Computed values

Task: estimate the r2SCAN+rVV10 with HSE06 band edges result for a Si3Ge (112) [P-4m2] [diamond structure (110)]/ZnS (110) [F-43m] junction.
Answer: valence band offset Ev(Si3Ge) − Ev(ZnS) 2.02 eV and conduction band offset Ec(Si3Ge) − Ec(ZnS) -0.556 eV

Q: What does r2SCAN+rVV10 with HSE06 band edges give for a SrY2O4 (001) [Pnma]/Ge3N4 (10-10) [P31c] junction?
A: The valence band offset Ev(SrY2O4) − Ev(Ge3N4) is -1.34 eV and the conduction band offset Ec(SrY2O4) − Ec(Ge3N4) is 0.137 eV.